{"compound": "[Ce(H3SiO4)2(H2O)6]²⁺ in aqueous solution", "system": "dodecahedral, singlet, ligand bound by 2 O, protonated at O ×6; ligand, in any protonation state: silicate", "method": "ωB97M-V/SMD//B3LYP-D4 with no outer waters", "lowest Wiberg bond index from cerium to the ligand's O": 1.1, "maximum Wiberg bond index between Ce and ligand O": 1.11, "lowest Ce–O(H2O) WBI": 0.31, "maximum cerium–water bond order (Wiberg)": 0.37}
{"compound": "CHCHCC(a) → C2H2(a) + C2(a) at the Al-terminated Ni2Al3(10-11) surface", "method": "r2SCAN+rVV10//rev-vdW-DF2", "remark": "the same calculation in rev-vdW-DF2 missed its lab check", "activation barrier relative to the adsorbed reactant [eV]": 1.28}
{"compound": "β-Si3N4(0001) surface bearing 6.0 OH and 6.0 NH per nm², with 1.3 HCl per nm² adsorbed", "system": "1.50 nm² cell", "method": "r2SCAN+rVV10", "remark": "a rebuilt layer, which a real surface needn't reach; from a provisional projection; the starting surface has a lower form", "mean ICOHP per Cl–Si bond, added Cl with 1 Si neighbours [eV]": -7.77, "average Cl–Si ICOBI of added Cl atoms coordinated to 1 Si": 0.86}
{"compound": "In-Ga-Zn oxide (amorphous, 2:1:1 metal atomic ratio)", "system": "O atom (bonded to 2 In and 1 Ga; 2.74 Å from the defect) at an O vacancy with one H 3.1 Å away (charge -1; as H on metal; the missing O was bonded to 1 Ga and 2 Zn; the metals nearest to the vacant site are Zn at 1.6 Å, Ga at 1.6 Å, Zn at 2.2 Å, Zn at 2.6 Å and In at 3.3 Å)", "method": "DFT-r2SCAN", "remark": "such values missed their lab check; a learned potential made the glass; the structure isn't a minimum in HSE06; it may ionize in a larger cell; metals trap two of the electrons, and in HSE06 such forms are almost never as stable as charge +1", "¹⁷O QCC (C_Q) [MHz]": 6.17, "EFG tensor asymmetry": 0.36}